Simulation summary

1. Zn4PdMg5 [P4/mmm]: r2SCAN average partial charge on magnesium by Bader partitioning 1.55 e, average partial charge on palladium by Bader partitioning -1.87 e, average partial charge on zinc by Bader partitioning -1.47 e